Calculated properties

Formula & Symmetry & System & Theory & Remark & Result \\
\hline
amorphous phase of In-Ga-Zn-O with 1:1:4 cation stoichiometry & - & O atom (neighbours Zn at 2.05 Å (which has 5 O), Zn at 2.05 Å (4 O), In at 2.15 Å (5 O), In at 2.22 Å (4 O); 2.39 Å from the defect) at an O vacancy (charge +1; the missing O was bonded to 2 In and 2 Zn; nearest metals In at 1.7 Å, Zn at 2.0 Å, Zn at 2.3 Å, Ga at 3.0 Å and In at 3.1 Å) & LAK on r²SCAN geometries & a learned potential made the glass; this form is never the stable one in HSE06 & s contribution to the local spin moment in the PAW sphere 0.005 electrons; p contribution to the atom's net spin in its projector augmented-wave (PAW) sphere 0.059 electrons \\
isolated slab with 10 metal-atom layers built from bulk ferroelectric Pca21 HfO$_2$ in the (011) orientation & - & without surface passivation, polar axis along [001] & r²SCAN+rVV10 & not checked against measurements; it may have no barrier to the lower form; only metastable & average cation Bader charge in cation layer 1 (counted from the positive polar surface) 2.58 e; average cation Bader charge in cation layer 2 (counted from the positive polar surface) 2.65 e; average cation Bader charge in cation layer 3 (counted from the positive polar surface) 2.65 e; average cation Bader charge in cation layer 4 (counted from the positive polar surface) 2.66 e; average cation Bader charge in cation layer 5 (counted from the positive polar surface) 2.66 e; average cation Bader charge in cation layer 6 (counted from the positive polar surface) 2.66 e \\
adsorbate-free (0001) surface of the α polymorph of Al$_2$O$_3$ & - & band of the umbrella of CH3 bonded to Si (3 modes per cell) at the reacting site after the step SiMe3(NMe2) → SiMe3* + NMe2*, cell covering 1.4 square nanometres & rev-vdW-DF2 & such values missed their lab check in r2SCAN+rVV10; the product may have lower forms & intensity-weighted harmonic frequency ΣI_iω_i/ΣI_i 1223 1/cm \\
amorphous InGaZnO$_4$ quenched at 270 K/ps & - & Ga atom (bonded to 4 O; 2.73 Å from the defect) at an O vacancy (charge +2; the missing O was bonded to 1 In, 1 Ga and 2 Zn; nearest metals Zn at 1.6 Å, In at 2.3 Å, Zn at 2.3 Å, Ga at 2.7 Å and In at 3.4 Å) & LAK on r²SCAN geometries & such values missed their lab check; a learned potential made the glass & ⁷¹Ga quadrupole coupling constant (C_Q) -21.2 MHz \\
4H-silicon carbide & - & nitrogen interstitial migration, path: the lowest for long-range travel within one plane, charge 0 & HSE & a rival form or path lies close; not checked against measurements & migration volume (positive if pressure raises the barrier) -1.2 Å3 \\
a bilayer of MoSSe (S-Mo-Se from the bottom) on MoSe2 in AbA AbA stacking & - & sites lettered from the bottom, anions in capitals, strained to a common lattice & optB86b-vdW & not checked against measurements; sensitive to the choice of valence shells & energy relative to AbA BcB stacking 78.92 meV per unit cell; interlayer gap Δz between the interfacial atomic planes 3.701 Å \\
Cl substituting for Al at the metastable form of the coincidence interface of Al3Sc(111) with N-terminated wurtzite AlN(000-1) & - & 1.16 nm² of interface per solute atom, surface cell ratio 4:13, relative rotation 13.9°, residual AlN strain 3.2% / 3.2% & r²SCAN & this method missed its lab check; an idealized interface, with no sites tried inside the AlN; the clean interface may be only metastable; the fracture surfaces are metastable; the conductor would break within itself first; includes a transfer of charge that parted faces wouldn't have & Rice-Wang strengthening energy per solute atom (positive = strengthening, negative = embrittling), solute remaining on the AlN surface 0.39 eV; change in interfacial work of separation ΔW$_{sep}$ per area, solute on the AlN side after fracture 0.05 J/m^2 \\
thermal ALD of RuSi on Ru/Si-terminated CsCl-type RuSi(110) from [RuCl2(CO)3]2, then SiH2Cl2 & - & doses: 10 Pa for 2 s then 100 Pa for 10 s, with 5 s purges & a mean-field microkinetic model on RPBE//rev-vdW-DF2 (worse than guessing on published processes) & this model missed its lab check; growth from the precursor alone may be false; the model has no sink for the precursor's carbon, so any that stays limits growth; some by-products' volatility is assumed; unlimited, CVD-like growth from an endless supply of gas, off the film's composition; the amount may depend on the film's assumed reach & net number of Ru atoms deposited per unit area per cycle at 400 °C 33 atoms/nm²; net number of Si atoms deposited per unit area per cycle at 400 °C 49 atoms/nm² \\
polar orthorhombic Hf$_{0.5}$Zr$_{0.5}$O$_2$ with Ce substituting for 6.25% of the cations & - & zero external stress, single Hf$_{15}$Zr$_{15}$Ce$_2$O$_{64}$ SQS cell, concerted ferroelectric switching by O migration across the cation layers via Pbcm & LDA & not checked against measurements & switching barrier E$_b$ 145.4 meV per formula unit; relative energy of the reversed state (initial state = 0, dopants not redistributed) 0.1 meV per formula unit; half of the polarisation reversal 2P_s along the c-axis 68.5 μC cm⁻² \\
h-boron nitride & P6$_3$/mmc, No. 194 & H$_{i}$–Va$_{B}$ pair, at the measured lattice, charge 0, spin 1, about C2v symmetry, nucleus: B with 3 N at 1.44 to 1.45 Å, 3.7 Å from the atom with the most spin, mean of 2 alike & HSE & in a test radical the isotropic part was over 25% off the all-electron value & A(¹¹B) principal value (smallest in magnitude) 3.74 MHz; intermediate-magnitude principal value of the ¹¹B hyperfine tensor 4.01 MHz; largest-magnitude principal value of the ¹¹B hyperfine tensor 6.23 MHz; core spin-polarisation contribution to the ¹¹B Fermi contact term -0.35 MHz \\
trigonal barium disilicide & P$\bar{3}$m1, No. 164 & crystal structure from r2SCAN & HSE & - & product of bulk resistivity and electron mean free path for current along a, with constant mean free path 29.7 ×10⁻¹⁶ Ω m²; ρλ along the c axis at constant λ 38.1 ×10⁻¹⁶ Ω m²; product of bulk resistivity and electron mean free path ρ$_{0λ}$ (constant λ, conductivity averaged over directions) 32.0 ×10⁻¹⁶ Ω m² \\
methylated amorphous SiO$_2$ as a model for SiOCH, with 2.8 Si–CH$_3$ nm⁻² and 1.4 OH nm⁻² & - & WF6 adsorbed, cell footprint 1.45 nm² & transition-state theory on rev-vdW-DF2//r²SCAN+rVV10 & not checked against measurements; one patch of a glass that a learned potential made; the slab may have a lower form & decadic logarithm of the molecular desorption rate constant in s⁻¹ at 150 °C 12.4 \\
Hf on S's site in free-standing monolayer 2H-WS2 & - & - & dielectric-dependent range-separated hybrid r²SCAN & - & preferred charge state when the Fermi level lies at the middle of the band gap 0.00 e; stable charge state, max. 1 e; lowest accessible stable charge state q 0.00 e \\
reaction Ir(Me-amd)(CO)* → Ir(Me-amd)* + CO* on Ir(111) & - & Me-amd: N,N'-dimethylacetamidinate & rev-vdW-DF2 & this method puts whole depositions too far uphill & Δ$_r$E for separately adsorbed species 0.04 eV \\
bare Cu(111) & - & ordered monolayer of the amine C4H11N (R-NH2 → RNH2*, R = butyl), 5.21 molecules per nm², 2 per cell & rev-vdW-DF2 & this kind of calculation missed its lab check; such tilts were far too large; not every molecule is bonded to the surface & average tail tilt angle from the surface normal 9.5 ° \\
bare Ru(0001) slab & - & surface Ru atom (bonded to 9 Ru, and to Hf of the adsorbate; level with the adsorbate-free surface's top heavy atom) beside reacted HfCp2Me2 (split into C11H13Hf (on Ru) and CH3 (on Ru)), surface concentration Γ = 0.99 nm⁻² & r²SCAN+rVV10 & other products may be lower & minimum Ru–Ru bond length 2.58 Å; longest Ru-Ru bond distance 2.75 Å; bond length between surface Ru and adsorbate Hf 2.81 Å \\